Calculated properties

At the rev-vdW-DF2 level, Al(CH₃)₂I(ads) → Al(CH₃)I(ads) + CH₃(ads) on Cu(111) (remark: this method missed its lab check) shows an activation barrier from the adsorbed reactant of 0.65 eV and an energy of the transition state relative to the gas-phase reactant of -0.99 eV. According to r²SCAN+rVV10//rev-vdW-DF2, MoO₂(NH₃)* decomposition to MoO(NH₃)* + O* over Mo/N-terminated β-Mo₂N(001) (remark: the same calculation in rev-vdW-DF2 missed its lab check) has an activation barrier from the adsorbed reactant of 1.56 eV.